DFT results

formula & space group & method & energy of formation [eV/atom] \\
\hline
LiAc2AgAs2Te & R3m & r²SCAN+rVV10 & -1.31 \\
ZrTi$_2$Si & P4/mmm & r²SCAN & -0.60 \\